Calculated properties

| Crystal | Symmetry | Method | Result | measured |
|---|---|---|---|---|
| BaSrI4 | Pmc21 | HSEsol | magnetic moment 0.00 μB per atom | - |
| AgYS2 | R-3m | GGA-PBE | magnetic moment 0.00 μB per atom | - |
| LuScAs2 | R-3m | HSE06 | theoretical band gap 0.00 eV | - |
| Ba2CdSb2 | Cmc21 | HSE06 | formation energy -1.04 eV per atom | - |
| KBiFe2O5 | P4/mmm | r²SCAN+U | theoretical band gap 2.05 eV | KBiFe2O5 (phase not stated): band gap 1.6 eV |
| magnesium dichromate (MgCr2O7) | C2 | GGA-PBE | volume 33.2 Å³ per atom | - |
| Mg2BN2H | C2/m | r²SCAN | density 1.50 g/cm³; cohesive energy 4.43 eV/atom | - |
| Mn(BF4)F | Cmc21 | r²SCAN+U+rVV10 | volume 13.4 Å³ per atom | - |
| pertechnetyl fluoride (TcO3F) | P21/c | HSE06 | theoretical least direct gap 3.98 eV | - |
| Mn2SnO4 | Cmmm | r²SCAN+U | spin polarisation of a current along its best direction 0.0 %; largest altermagnetic splitting 0.00 eV; mean altermagnetic splitting 0.000 eV; lead of the best altermagnetic order over the best other -1.0 meV per magnetic atom | - |
| Li3ScIrO6 | C2 | r²SCAN | volume 10.0 Å³ per atom | - |
| Hf2Zr2In | Cmmm | r²SCAN | volume 22.1 Å³ per atom | - |